r2SCAN+rVV10 gives (0001)-oriented wurtzite Al<sub>0.67</sub>Sc<sub>0.33</sub>N between shorted (110)-oriented molybdenum electrodes (8 cation planes thick, ordered alloy with zigzag chains of the rarer cation, bcc Mo strained to fit the film, abrupt single-domain model, with W in place of the metal of the electrode's first plane at its top interface, polarized away from the top interface, planes counted from the interface that the polarization points away from) (remark: not checked against measurements) a mean net Bader charge on the cations of cation layer 7 of 2.22 e and a mean net Bader charge on the cations of cation layer 8 of 2.03 e.